Simulation summary

Calculations on CdTe (F-43m) with Li on 3.12% of the Cd sites (4.5×10²⁰ cm⁻³) (periodic array of neutral dopants, at the undoped r2SCAN+rVV10 lattice, no spin-orbit coupling) with HSE06 on r2SCAN geometries (remark: not checked against measurements) yield a Fermi level below the valence band edge (undoped host with as many holes in rigid bands) of 0.131 eV and a density of states at the Fermi level (undoped host with as many holes in rigid bands) of 5.2e+21 per eV per cm³. Calculations on ZnTe:Li (F-43m, [Li] = 1.1×10²¹ cm⁻³, 6.25% of the Zn sublattice) (neutral dopants in a periodic supercell, lattice constants fixed at the undoped r2SCAN+rVV10 values, without SOC) with HSE06 on r2SCAN geometries (remark: not checked against measurements) yield a Fermi level below the valence band edge of 0.244 eV and a Fermi level below the conduction band edge of 2.592 eV. Calculations on BAs:Si (F-43m, [Si] = 2.3×10²¹ cm⁻³, 6.25% of the As sublattice) (periodic charge-neutral doping, pristine r2SCAN lattice constants, SOC not included) with HSE06 on r2SCAN geometries (remark: not checked against measurements) yield a Fermi level below the valence band edge (undoped host with as many holes in jellium) of 0.612 eV. With HSE06 on r2SCAN geometries, we obtain for SiGe:Be (F-43m, [Be] = 1.5×10²¹ cm⁻³, 6.25% of the Si sublattice) (ordered alloy phase, periodic dopants in the neutral charge state, undoped r2SCAN lattice vectors, spin-orbit effects omitted) (remark: not checked against measurements; the Fermi level is uncertain) a Fermi level below the valence band edge of 0.723 eV and a Fermi level below the conduction band edge of 1.641 eV. With HSE06 on r2SCAN geometries, we obtain for Ge-site-doped SiGe (F-43m) with 7.3×10²⁰ Be atoms per cm³ (3.12% of that sublattice) (ordered alloy phase, periodic dopants in the neutral charge state, undoped r2SCAN lattice vectors, spin-orbit effects omitted) (remark: not checked against measurements) a Fermi level below the valence band edge of 0.433 eV and a Fermi level below the conduction band edge of 1.391 eV. With LAK on r2SCAN geometries, we obtain for Cd-site-doped CdTe (F-43m) with 9.0×10²⁰ Na atoms per cm³ (6.25% of that sublattice) (neutral dopants in a periodic supercell, lattice constants fixed at the undoped r2SCAN+rVV10 values, without SOC) (remark: not checked against measurements) a Fermi level below the valence band edge (undoped host with as many holes in rigid bands) of 0.197 eV and a density of states at the Fermi level (undoped host with as many holes in rigid bands) of 7.2e+21 per eV per cm³. Calculations on InP (F-43m) with Hg on 3.12% of the In sites (6.1×10²⁰ cm⁻³) (periodic array of neutral dopants, at the undoped r2SCAN+rVV10 lattice, no spin-orbit coupling) with TASK on r2SCAN geometries (remark: not checked against measurements) yield a Fermi level below the valence band edge of 0.168 eV and a Fermi level below the conduction band edge of 1.887 eV. With HSE06 on r2SCAN geometries, we obtain for Al-site-doped AlAs (F-43m) with 6.8×10²⁰ Zn atoms per cm³ (3.12% of that sublattice) (periodic charge-neutral doping, pristine r2SCAN lattice constants, SOC not included) (remark: not checked against measurements) a Fermi level below the valence band edge (undoped host with as many holes in rigid bands) of 0.150 eV and a density of states at the Fermi level (undoped host with as many holes in rigid bands) of 6.7e+21 per eV per cm³. With TASK on r2SCAN geometries, we obtain for BP (F-43m) with Si on 1.56% of the P sites (6.7×10²⁰ cm⁻³) (periodic array of neutral dopants, at the undoped r2SCAN lattice, no spin-orbit coupling) (remark: not checked against measurements) a Fermi level below the valence band edge (undoped host with as many holes in jellium) of 0.260 eV. Calculations on GaP:Mg (F-43m, [Mg] = 1.5×10²¹ cm⁻³, 6.25% of the Ga sublattice) (periodic charge-neutral doping, pristine r2SCAN lattice constants, SOC not included) with LAK on r2SCAN geometries (remark: not checked against measurements) yield a Fermi level below the valence band edge (undoped host with as many holes in jellium) of 0.321 eV. With LAK on r2SCAN geometries, we obtain for GaAlAs2:Si (P-4m2, 6.25% of As sites, [Si] = 1.4×10²¹ cm⁻³) (ordered alloy phase, periodic dopants in the neutral charge state, undoped r2SCAN lattice vectors, spin-orbit effects omitted) (remark: not checked against measurements) a Fermi level below the valence band edge of 0.232 eV and a Fermi level below the conduction band edge of 1.943 eV. Calculations on BP:Ge (F-43m, [Ge] = 1.3×10²¹ cm⁻³, 3.12% of the P sublattice) (periodic charge-neutral doping, pristine r2SCAN lattice constants, SOC not included) with LAK on r2SCAN geometries (remark: not checked against measurements) yield a Fermi level below the valence band edge (undoped host with as many holes in rigid bands) of 0.360 eV and a density of states at the Fermi level (undoped host with as many holes in rigid bands) of 5.9e+21 per eV per cm³. With TASK on r2SCAN geometries, we obtain for Al-site-doped AlAs (F-43m) with 6.8×10²⁰ Be atoms per cm³ (3.12% of that sublattice) (periodic charge-neutral doping, pristine r2SCAN lattice constants, SOC not included) (remark: not checked against measurements) a Fermi level below the valence band edge (undoped host with as many holes in jellium) of 0.145 eV. With r²SCAN, we obtain for GaAs:Ca (F-43m, [Ca] = 1.4×10²¹ cm⁻³, 6.25% of the Ga sublattice) (periodic charge-neutral doping, pristine r2SCAN lattice constants, SOC not included) (remark: not checked against measurements) a Fermi level below the valence band edge (undoped host with as many holes in jellium) of 0.346 eV. Calculations on Be-substituted GaAlAs2 (P-4m2, 6.25% of Al atoms replaced, dopant density 6.8×10²⁰ cm⁻³) (ordered alloy phase, periodic dopants in the neutral charge state, undoped r2SCAN lattice vectors, spin-orbit effects omitted) with r²SCAN (remark: not checked against measurements) yield a Fermi level below the valence band edge (undoped host with as many holes in jellium) of 0.185 eV. Calculations on ZnTe:As (F-43m, [As] = 1.1×10²¹ cm⁻³, 6.25% of the Te sublattice) (neutral dopants in a periodic supercell, lattice constants fixed at the undoped r2SCAN+rVV10 values, without SOC) with HSE06 on r2SCAN geometries (remark: not checked against measurements) yield a Fermi level below the valence band edge of 0.240 eV and a Fermi level below the conduction band edge of 2.395 eV.